Zr2Al (Amm2) was studied in r²SCAN+D3(BJ), where its volume equals 20.8 Å³ per atom.

RbScC2O6 (R-3) was studied in DFT (PBEsol), where its volume equals 13.5 Å³ per atom.

Within HSE06 hybrid DFT, Ca6PtAg (Amm2) is found to have a lowest optical phonon at the zone centre (negative if imaginary) of 53.09 cm⁻¹.

Within DFT (PBEsol), CrGaV2O8 (C2/m) is found to have a volume of 11.4 Å³ per atom.